Within r2SCAN meta-GGA, an O atom (bonded to 4 Zn; 3.06 Å from the defect) at an O vacancy (charge 0; the missing O was bonded to 2 In and 2 Zn; nearest metals Zn at 1.7 Å, Zn at 1.8 Å, In at 2.4 Å, In at 2.7 Å and Zn at 2.7 Å) in amorphous 5:1:3 indium-gallium-zinc oxide (remark: not checked against measurements; a learned potential made the glass; with the core hole its sign may differ) is found to have an initial-state O 1s core-level binding energy shift relative to the O average in the defect-free film of 0.49 eV and an initial-state O 1s core-level binding energy shift relative to the same atom in the defect-free structure of -0.07 eV.